Computed values

Formula & Space group & System & Method & Remark & Result & observed \\
\hline
monoclinic PtPdSi & C2/m & - & GGA-PBE & - & mean density of states in a window of roughly ±0.4 eV centred on EF 0.335 states/eV per atom & - \\
orthorhombic ordered Hf0.5Zr0.5Si & Pmn21 & neutral zirconium-site vacancy (V_Zr), 32-atom cell & GGA-PBEsol & - & mean density of states in a window of roughly ±0.4 eV centred on EF 0.369 states/eV per atom & - \\
monoclinic HfTiSe2Te2 & P2/m & bismuth replacing selenium (Bi_Se), 1 in 8 & optB88-vdW & - & mean density of states in a window of roughly ±0.4 eV centred on EF 0.444 states/eV per atom & - \\
CaF2-type cobalt disilicide & - & copper replacing cobalt (Cu_Co), 1 in 8 & GGA-PBE & - & mean density of states in a window of roughly ±0.4 eV centred on EF 0.290 states/eV per atom & - \\
hexagonal ordered Hf0.25Zr0.75 & P-6m2 & neutral antisite zirconium on the hafnium sublattice (Zr_Hf), 36-atom cell & GGA-PBEsol & - & mean density of states in a window of roughly ±0.4 eV centred on EF 1.042 states/eV per atom & - \\
tetragonal Hf2TiC3 & I4/mmm & neutral hydrogen interstitial (H_i), 30-atom cell & r²SCAN & - & mean density of states in a window of roughly ±0.4 eV centred on EF 0.141 states/eV per atom & - \\
monoclinic TiNbAl6 & C2/m & neutral aluminum-site vacancy (V_Al) (next to 8 Al, 1 Nb and 3 Ti), 24-atom cell & GGA-PBE & - & mean density of states in a window of roughly ±0.4 eV centred on EF 0.487 states/eV per atom & - \\
trigonal Ti2SSe2Te & P-3m1 & phosphorus replacing selenium (P_Se) (site 1 of 2), 8.33% P & LDA & - & mean density of states in a window of roughly ±0.4 eV centred on EF 0.594 states/eV per atom & - \\
tetragonal CsOs2O6 & I41/amd & neutral oxygen-site vacancy (V_O), 36-atom cell & GGA-PBEsol & doubtful: the average over energy may be far from the value at the Fermi level itself, and can even change the other way & mean density of states in a window of roughly ±0.4 eV centred on EF 0.541 states/eV per atom & - \\
RuPd2NiGe2 & P-4m2 & Au substituting for Pd, 1 in 8 & GGA-PBE & doubtful & mean density of states in a window of roughly ±0.4 eV centred on EF 0.665 states/eV per atom & - \\
monoclinic BaSrPd4As4 & C2/m & antimony replacing arsenic (Sb_As) (site 1 of 2), 1 in 12 & GGA-PBE & - & mean density of states in a window of roughly ±0.4 eV centred on EF 0.455 states/eV per atom & - \\
tetragonal YTiSi & P4/nmm & aluminum replacing silicon (Al_Si), 25% Al & GGA-PBEsol & - & mean density of states in a window of roughly ±0.4 eV centred on EF 1.164 states/eV per atom & - \\
A15 trichromium silicide & - & neutral silicon-site vacancy (V_Si), 32-atom cell & LAK & - & mean density of states in a window of roughly ±0.4 eV centred on EF 0.636 states/eV per atom & - \\
BiCu & P63/mmc & neutral Cu-on-Bi antisite, 32-atom cell & r²SCAN+rVV10 & - & mean density of states in a window of roughly ±0.4 eV centred on EF 0.368 states/eV per atom & - \\
hafnium indium carbide MAX phase & - & boron replacing carbon (B_C), 25% B & r²SCAN & - & mean density of states in a window of roughly ±0.4 eV centred on EF 0.312 states/eV per atom & - \\
Lu2Zn17 & R-3m & Cd substituting for Zn (10-fold site), 1 in 34 & GGA-PBEsol & - & mean density of states in a window of roughly ±0.4 eV centred on EF 0.232 states/eV per atom & - \\
Li2Fe2CS & P4mm & neutral O interstitial, 24-atom cell & GGA-PBE & - & mean density of states in a window of roughly ±0.4 eV centred on EF 0.487 states/eV per atom & - \\
hexagonal Zr6VTe2 & P-62m & - & GGA-PBE & - & mean density of states in a window of roughly ±0.4 eV centred on EF 0.897 states/eV per atom & - \\
hexagonal TaNb5N6 & P-6m2 & - & r²SCAN & - & mean density of states in a window of roughly ±0.4 eV centred on EF 0.111 states/eV per atom & - \\
tetragonal Pb2CSe2 & I-4m2 & phosphorus replacing carbon (P_C), 1 in 5 & revPBE+D3(BJ) & - & mean density of states in a window of roughly ±0.4 eV centred on EF 0.232 states/eV per atom & - \\
ZrGa2-type TiAl2 & - & neutral aluminum-site vacancy (V_Al) (site 3 of 3), 36-atom cell & GGA-PBEsol & - & mean density of states in a window of roughly ±0.4 eV centred on EF 0.559 states/eV per atom & - \\
Pt & Fm-3m & - & SCAN & - & mean density of states in a window of roughly ±0.4 eV centred on EF 1.419 states/eV per atom; direction-averaged ωp 9.136 eV; orientationally averaged ρλ figure of merit 3.518 10⁻¹⁶ Ω m² & plasma energy = 6.6 eV (300 K, infrared Drude fit) \\
tetragonal WGeSi & I4mm & gallium replacing silicon (Ga_Si), 1 in 9 & r²SCAN & - & mean density of states in a window of roughly ±0.4 eV centred on EF 0.194 states/eV per atom & - \\
hexagonal TlW6O18 & P6mm & - & GGA-PBEsol & doubtful & mean density of states in a window of roughly ±0.4 eV centred on EF 0.078 states/eV per atom & - \\